Compound & Space group & System & Functional & Computed widest band gap in the vicinity of the Fermi level [eV] & Computed occupied-unoccupied gap [eV] \\
\hline
In4Al4P3As5 & Cm & neutral P-on-As antisite (site 2 of 5), 32-atom cell & HSE06 & 1.704 & 1.704 \\